Task: estimate the r2SCAN+rVV10 result for a Si dangling bond (backed by one Ge, one O and one Si) near the interface of HfO2/SiO2 on Si0.75Ge0.25(001) strained to Si (0.6 Å into the Si0.75Ge0.25 from interface 1, the upper (001) face of Si0.75Ge0.25 against SiO2, total charge 0, reaction: Si-H + H2S → Si-SH + H2) (remark: one path at one site in one model; an end point may not be fully relaxed; the reactants have a lower arrangement; not checked against measurements).
Answer: IS energy vs. isolated neutral passivated site + H2S(g) -1.33 eV